crystal & space group & case & method & remark & result & lab value \\
\hline
La3Au4 intermetallic & R-3, No. 148 & - & r²SCAN & - & net magnetization 0.00 μB/atom & - \\
LaMg11Zn intermetallic & C2/m, No. 12 & - & r²SCAN & - & E_f -0.09 eV atom⁻¹ & - \\
Bi3SbTe6 & R3m, No. 160 & - & r2SCAN+D4 & - & E_f -0.23 eV atom⁻¹ & - \\
HfAl intermetallic & Pnma, No. 62 & (010) surface & r²SCAN & - & workfunction 4.12 eV & - \\
barium zinc gallium fluoride BaZnGaF7 & P2_1/c, No. 14 & (10-2) surface & r²SCAN & - & ionization energy 8.76 eV & - \\
barium tin oxide BaSn2O3 & C2/c, No. 15 & - & HSE06 (on a learned potential's structures, which DFT didn't relax again where its forces were small, with any size correction from that potential's own relaxations, and in HSE06's lattice) & here with no correction for the supercell's size & V_O hopping barrier E_mig for the easiest percolating pathway at the HSE06 level 0.98 eV & - \\
YInO3 & P63cm & - & r²SCAN & no self-trapped carrier was found & stabilization energy due to electron self-trapping 0.00 eV & - \\
SmCuW2O8 & P-1 & - & r²SCAN & - & bulk modulus K 104 GPa & - \\
YMgSn2 & I-42m & (001) surface & r²SCAN & - & workfunction 4.45 eV & - \\
Ba2Rh2Pb intermetallic & Immm, No. 71 & - & r²SCAN & - & bulk modulus K 52 GPa & - \\
RuGa3 & P42/mnm & - & HSE & - & calculated band gap E_g 0.78 eV & - \\
Al32GeSi15Te16 & P-4, No. 81 & - & HSEsol & - & calculated band gap E_g 1.48 eV & - \\
InO & I4/mmm & - & HSE & - & calculated band gap E_g 1.64 eV & - \\
hafnium tantalum carbide HfTa2C & Cmmm, No. 65 & (100) surface & r2SCAN+rVV10 & - & workfunction 4.61 eV & - \\
silver zirconium titanium selenide Ag32Zr7TiSe32 & I-42m, No. 121 & - & HSEsol & - & net magnetization 0.00 μB/atom & - \\
L12 Pt3Sn & - & neutral vacancy on the Pt sublattice, at the Pt-rich extreme & DFT-LDA & - & energy of formation 0.69 eV & - \\
(-111)-oriented Sr7CaCu16Si8Se32 surface & P1, No. 1 & - & r²SCAN & - & surface formation energy 0.32 J/m^2 & - \\
AgAsF6 & Fm-3m, No. 225 & - & r2SCAN+rVV10 & - & E_f -2.05 eV atom⁻¹ & - \\
Li2SnSiS4 & I-42m, No. 121 & - & the study of doping limits (r2SCAN, against HSE06's band edges) & - & n-type Fermi-level limit below E_C 1.112 eV & - \\
Ca5Al2Si2N8 & Pbcn, No. 60 & neutral vacancy on the N sublattice, at the N-rich extreme & r²SCAN & - & energy of formation 4.45 eV & - \\
Ca2OsSi2 & C2/m & (20-1) surface & r²SCAN & - & surface formation energy 0.64 J/m^2 & - \\
Eu & Cmme, No. 67 & - & r2SCAN+rVV10 & - & ρ 6.05 g/cm3; cohesive energy 2.40 eV atom⁻¹; density of states at the Fermi level 0.641 per eV per atom & Eu (Im-3m): cohesive energy 179 kJ/mol (0 K); Eu (bcc, Im-3m): density 5.24 g/cm³ (298 K) \\
Ta4W2Mo3 intermetallic & P-3m1, No. 164 & (0001) surface & r²SCAN & - & surface formation energy 3.20 J/m^2 & - \\
Hf6NiGa2 intermetallic & P-62m, No. 189 & (11-20) surface & BEEF-vdW, on RPBE's structures & - & ΔE_ads of H* (DFT, BEEF-vdW) -1.08 eV; ΔE_ads of Cl* (DFT, BEEF-vdW) -3.00 eV; E_ads(H) − E_ads(Cl) (BEEF-vdW) 1.92 eV & - \\